First-principles data

r2SCAN meta-GGA predicts that SnNi4La2P3 [P-4m2] has a σ_abs/V for a small spherical nanoparticle in water at λ = 400–700 nm of 16 μm²/μm³ and a σ_abs/V for a small spherical nanoparticle in water at λ = 700–1350 nm of 7.6 μm²/μm³.

r2SCAN meta-GGA predicts that Ca2Pt4Sn3 [Cmce] has a σ_abs/V for a small spherical nanoparticle in water at λ = 400–700 nm of 24 μm²/μm³ and a σ_abs/V for a small spherical nanoparticle in water at λ = 700–1350 nm of 5.2 μm²/μm³.